free-standing (001) slab of polar orthorhombic (Pca21) Hf₀.₅Zr₀.₅O₂ with 6 cation layers, clean slab, c as the polar axis, Hf layers alternating with Zr layers, sides named by the initial, as-cut polarization by HSE06 on r2SCAN+rVV10 geometries (remark: not checked against measurements) => energy of the crystal that it was cut from relative to the bulk monoclinic (P21/c) phase 67.1 meV per cation
free-standing (111) slab of polar orthorhombic (Pca21) HfO₂ with 5 cation layers, c as the polar axis, uptake of 1 NH₃ per surface in a 45 Å² cell by LDA on r2SCAN+rVV10 geometries (remark: not checked against measurements) => energy of the crystal that it was cut from relative to the bulk monoclinic (P21/c) phase 48.6 meV per cation
free-standing (100) slab of polar orthorhombic (Pca21) ZrO₂ with 6 cation layers, polar c axis, 1 O adsorbed as peroxide per 26 Å² cell on each surface by LDA on r2SCAN+rVV10 geometries (remark: not checked against measurements) => energy of the crystal that it was cut from relative to the bulk monoclinic (P21/c) phase 40.1 meV per cation